Compound; Symmetry; Case; Functional; Intrinsic resistivity at 300 K [μΩ·cm]
LaRu2GeP; I4mm; -; r2SCAN; 28.2
ZrVB4; P6/mmm; constrained to the TaVB4 lattice; PBEsol; 6.8